Formula & Space group & Method & Volume [A^3/atom] \\
\hline
CdHg$_{5}$Te$_{6}$ & P3m1 & BEEF-vdW & 38.2 \\
CoNi$_{2}$Cu$_{3}$Zn$_{3}$Al$_{3}$ & Cmm2 & r2SCAN meta-GGA & 12.1 \\